DFT results

We ran r²SCAN on In1 Rh1 Zr4 (space group P4/mmm) and found that its ΔHf is -0.44 eV atom⁻¹. We ran r2SCAN+U on Fe1 Mo2 O4 (space group I4₁/amd) (remark: the magnetic order is undecided) and found that its net magnetization is 0.00 Bohr magnetons per atom. When Ba4 H1 Nb9 O16 (space group Cmmm) is calculated with r²SCAN, the net magnetization is 0.00 Bohr magnetons per atom. When LiZn2AlSe4 (space group I-42m) is calculated with r²SCAN, the theoretical density is 4.37 g/cm^3 and the energy of cohesion is 3.33 eV atom⁻¹. When a neutral O vacancy in geikielite (MgTiO3) (space group R-3) is calculated with r²SCAN, the change in net magnetic moment per vacancy is 0.00 μB. When S1 Se1 Tb2 (space group R3m) is calculated with r²SCAN, the theoretical density is 7.80 g/cm^3, the energy above the convex hull of competing phases is -6 meV atom⁻¹ and the density of states at the Fermi level is 0.13 per eV per atom. We ran learned potential, on a structure that it relaxed and DFT didn't on the (110) face of Pb2 Rh1 (space group I4/mcm) and found that its MLIP adsorption energy of O (MLIP-relaxed structure, no DFT relaxation) is 1.03 eV, its E_ads of OH (MLIP energy and geometry, no DFT relaxation) is 0.27 eV and its E_ads(O) − E_ads(OH) (ML potential energies and geometry, not DFT-relaxed) is 0.76 eV. When Fe3Ru (space group Fm-3m) is calculated with r²SCAN, the theoretical density is 8.94 g/cm^3, the energy above the convex hull of competing phases is 49 meV atom⁻¹, the energy of cohesion is 5.02 eV atom⁻¹ and the density of states at the Fermi level is 0.96 per eV per atom. We ran r2SCAN+rVV10 on the (011̄5) face of Ag2 Cd1 S6 Se2 Sn3 (space group R3̄m) and found that its γ_surf is 0.61 J/m². When Ba24 Ca24 Mg23 P46 Si3 (space group Cm) is calculated with LAK, the cell volume per atom is 26.9 Å^3/atom. We ran r2SCAN+U+rVV10 on the (010) face of Cu1 O6 V2 (space group Pbcn) and found that its γ_surf is 0.73 J/m². When Al1 Ga1 Nd2 O6 (space group P2₁/c) is calculated with HSE, the ε∞ is 4.10, the lowest optical phonon frequency at Γ is 90 cm⁻¹ and the ω_max(Γ) with LO–TO splitting is 734 cm⁻¹. We ran r²SCAN on Al5 Ir6 Zn1 (space group Immm) and found that its modulus of rigidity (G) is 138 GPa and its modulus of elasticity in tension is 349 GPa. We ran r2SCAN+rVV10 on a neutral Cd vacancy in K2Cd3Te4 (space group C2/c) and found that its change in net magnetic moment per vacancy is 0.00 μB. We ran r²SCAN on O1 Sc2 Si1 Sn1 Y2 (space group P4/nmm) and found that its modulus of rigidity (G) is 36 GPa and its modulus of elasticity in tension is 92 GPa. We ran band alignment (HSE06, as a correction to r2SCAN) on the (110) face of As3 Ga2 In1 Te1 Zn1 (space group Cmc2₁) (against: TiO2) and found that its electron injection barrier from rutile TiO₂ calculated with HSE06 is 0.88 eV, its HSE06 hole injection barrier from rutile TiO₂ is -3.17 eV and its HSE06 minimum band offset relative to rutile TiO₂ is -3.17 eV. We ran r2SCAN+rVV10 on Al1 Cu1 Se8 Zn6 (space group F4̄3m) and found that its ΔHf is -0.78 eV atom⁻¹. We ran HSE on CuGaSiTe4 (space group I-4) and found that its calculated lowest direct bandgap is 2.10 eV, its calculated band gap including spin-orbit coupling is 1.39 eV, its theoretical density is 5.48 g/cm^3 and its energy above the convex hull of competing phases is 12 meV atom⁻¹. In experiments on CuGaSiTe4 (tetragonal), the density is 5.25 g/cm³ (calculated from X-ray cell). When As1 Ni1 O4 Sb1 (space group Pmc2₁) is calculated with r2SCAN+U, the net magnetization is 0.00 Bohr magnetons per atom. We ran HSE on O3 W1 (space group P4̄2₁m) and found that its calculated lowest direct bandgap is 3.20 eV. Experiment gives O3 W1 (P21/c) a smallest direct gap of 3.5 eV (direct optical gap, photoelectrochemical). When the (111) surface of PdAg7 (space group Fm-3m) is calculated with r²SCAN (remark: on the PdAg3 side of (111), next to Pd), the r2SCAN H₂(g) dissociative chemisorption barrier is 0.04 eV, the dissociation barrier of adsorbed H₂ (r2SCAN) is 0.27 eV and the transition-state energy ETS for dissociative adsorption of H₂ (r²SCAN) is 0.04 eV. When the (210) face of As1 Hf4 Ir2 Pd2 Sb1 Sn2 (space group C2) is calculated with r²SCAN (remark: may be polar), the γ_surf is 1.83 J/m². When Hf2Sn (space group I4/mmm) is calculated with r²SCAN, the net magnetization is 0.00 Bohr magnetons per atom. We ran r2SCAN+rVV10 on the (103) face of As2 Ge5 Pt1 (space group P1̄) and found that its γ_surf is 1.06 J/m². When As7 Ca2 I1 (space group P2₁3) is calculated with HSE, the calculated band gap is 1.92 eV. We ran r²SCAN on the (102) face of Co1 Fe2 (space group P4/mmm) and found that its vacuum work function is 4.46 eV. We ran r²SCAN on Cu3 Lu1 O6 (space group C2/m) and found that its net magnetization is 0.00 Bohr magnetons per atom. We ran HSE on Al4 Ge1 Mg1 N6 (space group P2₁) and found that its calculated band gap is 4.89 eV. When Sc6Hf4C8Bi (space group P21/m) is calculated with r²SCAN, the theoretical density is 7.35 g/cm^3, the energy above the convex hull of competing phases is 14 meV atom⁻¹, the energy of cohesion is 6.78 eV atom⁻¹ and the density of states at the Fermi level is 0.27 per eV per atom. We ran r²SCAN on Al2 Cu2 Ge1 (space group P3̄m1) and found that its cell volume per atom is 15.2 Å^3/atom. We ran r²SCAN on the (103) face of Ge2 Ir2 La1 (space group P4/nmm) and found that its vacuum work function is 4.08 eV. We ran r²SCAN on Co2 Sn1 Te1 Ti2 (space group I4̄2d) and found that its net magnetization is 0.00 Bohr magnetons per atom.